At the PBEsol level, ZnMgSe2 (P4/mmm, No. 123) shows a V/N of 19.3 Å³ per atom.

At the AM05 level, NbTaNa2S6 (R3, No. 146) shows a heat of formation of -1.10 eV/atom.

At the r²SCAN level, the InSc3YN5 (0 1 0) surface (Imm2, No. 44) (6.9 Å thick film) shows an electron affinity (EA) of 2.66 eV.

According to rev-vdW-DF2, a two-dimensional structure of Ge2PBr (Pmn21, No. 31) (1L nanosheet) has an electron affinity (EA) of 4.49 eV.

At the PBEsol level, KCu3O2 (R-3m) (remark: doubtful) shows a static relative permittivity of 6.6.

At the PBE+D3(BJ) level, a two-dimensional structure of GaIn3Se4 (Cm, No. 8) (thickness of 2 layers) shows a ⟨dNN⟩ of 2.588 Å, a vertical distance between the top and bottom atoms of 13.62 Å and an average spacing between adjacent layers of 8.257 Å.

At the LDA level, a neutral native indium interstitial in GaInO3 (R-3, No. 148) (40 atoms per supercell) shows a calculated widest gap in the density of states around EF of 1.085 eV and a calculated occupied-unoccupied gap of 0.000 eV. As measured, undoped GaInO3 (β-Ga2O3 type, C2/m) has a band gap of 3.3 eV (approximate).

According to PBEsol, a neutral germanium-site vacancy in a sheet of germanium carbide (GeC) (32 atoms per supercell) has a vertical distance between the top and bottom atoms of 0.000 Å, a mean outward displacement of first-shell atoms from the defect site of -0.058 Å and a greatest distance moved by any host atom of 0.058 Å.

According to PET-MAD-S 1.6 (machine-learned potential), Zn3HgTeSe3 (Cm, No. 8) has an incompressibility of 53 GPa.

According to r²SCAN, the Al12Ta (0 0 1) surface (Im-3, No. 204) (3.8 Å thick film) has a WF of 4.31 eV.

At the PBEsol level, W3Nb3C5 (Cm, No. 8) shows a density of states within about 0.4 eV of the Fermi energy of 0.403 states/eV per atom.

At the PET-OMat-S (machine-learned potential) level, the (0 1 0) face of titanium monosilicide (TiSi) (Cmmm, No. 65) (4.1 Å thick film) shows a surface formation energy of 1.03 J/m^2.

At the PBEsol level, ZrZn4P2As2 (P4/mmm, No. 123) shows an incompressibility of 85 GPa.

At the LDA level, Ga2InAl5Te3Se5 (Pm, No. 6) shows a hole conductivity effective mass (directional harmonic mean) of 0.320 m₀.

At the PBEsol level, the (10-10) surface of C14 Laves phase NbFe2 (P63/mmc) (8.1 Å film) shows a surface formation energy of 3.19 J/m^2.

According to PBE, the (010) surface of In2AlAs2Sb (Imm2) (8.6 Å film) (remark: doubtful: it includes the strain energy of another functional's geometry) has a surface formation energy of 0.51 J/m^2.